{"formula": "CoPdNi", "sg": "#156", "case": "Mn_Ni defect, Mn doping level: 25%", "xc": "PBEsol", "length of lattice vector a [Å]": 2.599, "unit-cell edge length c [Å]": 6.246, "mean dopant-site bond length (CN = 12) [Å]": 2.580, "change in average atomic volume [%]": 1.424}
{"formula": "SiSn", "sg": "#166", "xc": "PBEsol", "length of lattice vector a [Å]": 4.241, "unit-cell edge length c [Å]": 41.48}
{"formula": "β-Sn3N4", "sg": "P63/m", "case": "(0001) surface, 5.2 Å film", "xc": "r2SCAN", "surface energy per unit area [J/m^2]": 1.9}
{"formula": "Ni3Sn", "sg": "P63/mmc", "case": "(0001) surface, 4.2 Å film", "xc": "PBEsol", "surface energy per unit area [J/m^2]": 1.6}
{"formula": "B3 AlSb", "case": "(110) surface, slab thickness = 10.9 Å", "observed": "electron affinity 3.65 eV (single crystal, (110) face, photoelectric threshold minus gap)", "xc": "PBEsol", "electron affinity (EA) [eV]": 4.4}
{"formula": "WVO4", "sg": "#65", "case": "(100) surface, slab thickness = 10.0 Å", "xc": "MACE-MPA-0 (machine-learned potential)", "surface energy per unit area [J/m^2]": 1.3}
{"formula": "Cd3GeS4", "sg": "#160", "xc": "MACE-MPA-0 (machine-learned potential)", "incompressibility [GPa]": 54}
{"formula": "ZrSnS4", "sg": "#10", "case": "free-standing 2D crystal, 1L", "xc": "CHGNet 0.3.0+D3(BJ) (machine-learned potential)", "cleavage energy [J/m^2]": 0.4}
{"formula": "Cd2HgSeTe2", "sg": "P3m1", "case": "(11-20) surface, 6.8 Å film", "xc": "SCAN", "ionization potential (IP) [eV]": 5.4}
{"formula": "RuRh", "sg": "#166", "case": "(11-20) surface, slab thickness = 4.0 Å", "xc": "r2SCAN", "DOS near EF (about ±0.2 eV) [states/eV per atom]": 1.477}
{"formula": "Sn3PbO4", "case": "neutral V_Pb defect in a sheet, 32 atoms/cell", "xc": "r²SCAN+rVV10", "remark": "doubtful", "ionization potential (IP) [eV]": 5.4}
{"formula": "rock-salt PbTe", "sg": "Fm-3m", "observed": "band gap 0.31 eV (direct)", "xc": "HSE06", "calculated width of the largest electronic gap close to EF [eV]": 1.112, "calculated E_LUMO − E_HOMO [eV]": 1.112}